Calculated properties

crystal  symmetry  functional  remark  enthalpy of mixing ΔH_mix from the R-3m end members KLi₄NBr₂ and KAg₄NBr₂ [meV/atom]
KLiAg₃NBr₂  R3m, rhombohedral  hybrid DFT (HSE06)  doubtful: it includes the strain energy of another functional's geometry  -4.223